First-principles data

r²SCAN+SOC gives a (001)-oriented surface of HfTa2Nb2C5 (C2/m, #12) (film 10.0 angstroms in thickness) a density of states within about 0.2 eV of the Fermi level of 0.293 states/eV per atom.

PBEsol predicts that FePd3Au (C2/c, #15) has a density of states within about 0.2 eV of the Fermi level of 0.722 states/eV per atom, a spin polarisation near the Fermi level of -57.72 %, a shear modulus (Hill average) of 61.33 GPa, a Young's modulus (Hill average) of 166.4 GPa, a largest spin moment on one atom of 3.268 μB and a Poisson's ratio (Hill average) of 0.357.

PBEsol predicts that the (110) surface of Au3Sn2Sb2 (C2/m) (4.0 Å film) (remark: doubtful) has a density of states within about 0.2 eV of the Fermi level of 0.492 states/eV per atom.

optB88-vdW predicts that a (001)-oriented surface of TaNb2Mo2Si10 (Fmmm, #69) (film 11.4 angstroms in thickness) has a density of states within about 0.2 eV of the Fermi level of 0.518 states/eV per atom.

PBEsol+SOC gives PrCu2Sn2 (P4/nmm, #129) a density of states within about 0.2 eV of the Fermi level of 1.901 states/eV per atom, a largest spin moment on one atom of 1.966 μB and a largest orbital moment on one atom, in size of 1.956 μB.

PBEsol gives a (11-20)-oriented surface of ScAu2AgGa2 (P-3m1, #164) (film 6.7 angstroms in thickness) a density of states within about 0.2 eV of the Fermi level of 0.546 states/eV per atom.

PBEsol predicts that Ti3MoCu2 (P4/mmm, #123) has a density of states within about 0.2 eV of the Fermi level of 1.181 states/eV per atom.

r²SCAN+rVV10 predicts that a (110)-oriented surface of NbNi2Al (P4/mmm, #123) (film 17.6 angstroms in thickness) has a density of states within about 0.2 eV of the Fermi level of 0.631 states/eV per atom.

optB88-vdW predicts that the (111) surface of Y6In2C (Fm-3m) (22.4 Å film) has a density of states within about 0.2 eV of the Fermi level of 0.747 states/eV per atom.

r2SCAN gives a (10-10)-oriented surface of Ba6Pt2Au (P-31m, #162) (film 20.5 angstroms in thickness) a density of states within about 0.2 eV of the Fermi level of 0.701 states/eV per atom.

WC predicts that a thin (001)-oriented layer of MgRhZn (slab thickness of about 14 Å, surface indexed in the ordered cell) has a density of states within about 0.2 eV of the Fermi level of 0.476 states/eV per atom.

MVS predicts that a (010)-oriented surface of Ca2PtAu (Amm2, #38) (film 7.8 angstroms in thickness) has a density of states within about 0.2 eV of the Fermi level of 0.374 states/eV per atom.

r²SCAN+rVV10 gives a (100)-oriented surface of Ru3CoAl4 (I4/mmm, #139) (film 10.4 angstroms in thickness) a density of states within about 0.2 eV of the Fermi level of 0.778 states/eV per atom.

HSE06 gives the (110) surface of Rb2AcOsO6 (Fm-3m) (6.1 Å film) a density of states within about 0.2 eV of the Fermi level of 0.420 states/eV per atom.

HSE06 gives a (10-10)-oriented surface of BaMgAu2Zn2 (P-3m1, #164) (film 3.9 angstroms in thickness) (remark: doubtful) a density of states within about 0.2 eV of the Fermi level of 0.276 states/eV per atom.

r²SCAN+rVV10 predicts that silver (Ag) (Fm-3m, #225) has a density of states within about 0.2 eV of the Fermi level of 0.259 states/eV per atom and a mean Fermi velocity of 14.65 10⁵ m/s.

HSE06 gives a (11-20)-oriented surface of Ti2Mo3 (R-3m, #166) (film 13.2 angstroms in thickness) a density of states within about 0.2 eV of the Fermi level of 0.728 states/eV per atom.

mBEEF predicts that a (010)-oriented surface of Sr2Ag2In (C2/c, #15) (film 9.1 angstroms in thickness) has a density of states within about 0.2 eV of the Fermi level of 0.612 states/eV per atom.

PBEsol predicts that Hf2WSi2 (P4/mbm) has a density of states within about 0.2 eV of the Fermi level of 0.288 states/eV per atom.

MS-PBEl gives a (110)-oriented surface of MgLaCuZn (F-43m, #216) (film 4.9 angstroms in thickness) a density of states within about 0.2 eV of the Fermi level of 0.731 states/eV per atom.

HSE06 gives Ti5Nb (Amm2, #38) a density of states within about 0.2 eV of the Fermi level of 0.714 states/eV per atom.

r2SCAN gives a (100)-oriented surface of Ti4NiBi2 (I4/mcm, #140) (film 10.5 angstroms in thickness) a density of states within about 0.2 eV of the Fermi level of 1.042 states/eV per atom.

r²SCAN+D4 gives CaAg2In (P6_3/mmc, #194) a density of states within about 0.2 eV of the Fermi level of 0.401 states/eV per atom.

PBEsol predicts that a (100)-oriented surface of CaRhBi (Pnma, #62) (film 7.3 angstroms in thickness) has a density of states within about 0.2 eV of the Fermi level of 0.534 states/eV per atom.

HSE06 predicts that a (010)-oriented surface of MgY3Ir3Zn2 (Amm2, #38) (film 6.1 angstroms in thickness) has a density of states within about 0.2 eV of the Fermi level of 0.441 states/eV per atom.

PBEsol predicts that the (110) surface of MnFe4Ni5 (P4/m) (7.8 Å film) has a density of states within about 0.2 eV of the Fermi level of 0.990 states/eV per atom, a spin polarisation near the Fermi level of -30.22 % and a largest spin moment on one atom of 3.108 μB.

LDA gives a (110)-oriented surface of MgFe4Rh5 (P4/mmm, #123) (film 8.4 angstroms in thickness) a density of states within about 0.2 eV of the Fermi level of 0.886 states/eV per atom, a spin polarisation near the Fermi level of -18.82 % and a largest spin moment on one atom of 3.149 μB.

r2SCAN gives a (11-20)-oriented surface of Zr2TiNbN4 (P-6m2, #187) (film 7.6 angstroms in thickness) a density of states within about 0.2 eV of the Fermi level of 0.459 states/eV per atom.

PBEsol gives the (100) surface of Np2Pt2In (P4/mbm) (7.6 Å film) (remark: not the ground state) a density of states within about 0.2 eV of the Fermi level of 3.006 states/eV per atom, a spin polarisation near the Fermi level of 82.34 % and a largest spin moment on one atom of 3.710 μB.

v2-sregTM gives a thin (101)-oriented layer of Fe3Pt2Pd (~10 Å thick ({301} of the parent tetragonal lattice), outermost Pt replaced by Ag) a density of states within about 0.2 eV of the Fermi level of 0.639 states/eV per atom, a spin polarisation near the Fermi level of -49.87 % and a largest spin moment on one atom of 3.088 μB.

PBEsol predicts that CaAu2AgAl2 (P-3m1, #164) has a density of states within about 0.2 eV of the Fermi level of 0.332 states/eV per atom.

r²SCAN+D3(BJ) gives a (100)-oriented surface of Pd4AgSn (C2/m, #12) (film 4.2 angstroms in thickness) (remark: doubtful) a density of states within about 0.2 eV of the Fermi level of 0.644 states/eV per atom.